Simulation summary

an O vacancy with added S near the interface of amorphous Al2O3 on amorphous InGaZnO4 (0.4 Å into the amorphous Al2O3 from interface 2) was studied in HSE06 (remark: one site in one model; a metastable level; the defect moves or rebonds away from this site; includes a wider rearrangement of the stack; an unsure charge correction; its depth differs with its charge; this method missed its lab check), where its Fermi level above the amorphous InGaZnO4 VBM at which charge states +6 and +4 have equal formation energy equals 1.82 eV.
C_O-H complex near the a-SiO2/a-InGaZnO4 interface (1.2 Å into the amorphous SiO2 from interface 1) was studied in TASK (remark: one site in one model; the passivant doesn't stay bonded at the defect; includes a wider rearrangement of the stack; an unsure charge correction; the same calculation in HSE06 missed its lab check), where its Fermi level above the amorphous InGaZnO4 VBM at which charge states +5 and 0 have equal formation energy equals 1.43 eV.